{"formula": "Fe3Pt", "sg": "Pmmm", "xc": "r²SCAN", "interband ε2 (3 eV)": 15, "interband ε2 (5 eV)": 6.5}
{"formula": "BaAgGa2Sn", "sg": "Imm2", "xc": "r²SCAN", "states at Fermi level with spin-orbit coupling [per eV per atom]": 0.38}